SevenNet-0 (machine-learned potential) predicts that Sr2B2SiO7 (P-421m) has a shear modulus (VRH average) of 71.65 GPa, an E_Hill of 181.1 GPa, an elastic stiffness c11 of 226.9 GPa, an elastic stiffness c12 of 81.57 GPa, an elastic stiffness c13 of 78.78 GPa and an elastic stiffness c33 of 219.5 GPa.
PBEsol predicts that platinum ditelluride (#205) has a shear modulus (VRH average) of 29.73 GPa, an E_Hill of 81.62 GPa, an elastic stiffness c11 of 145.8 GPa, an elastic stiffness c12 of 87.66 GPa, an elastic stiffness c44 of 30.15 GPa and a Poisson's ratio (Hill) of 0.373.
PBEsol predicts that Mn₃FeCo₂Ni₆ (#25) (+2% biaxial strain in (001), no Poisson relaxation) has a magnetization M of 1.40 μB/atom.
PET-OMat-S+D3(BJ) (machine-learned potential) predicts that MgCd₄SeTe₄ (#160) (remark: without LO-TO splitting) has a highest-frequency Γ mode without LO–TO splitting of 272 1/cm.